BLYP run on tetragonal NbZnPt2 (space group #123) (remark: doubtful: it includes the strain energy of another functional's geometry) finished: energy of mixing from NbPt and ZnPt in the P4/mmm structure = 231.5 meV/atom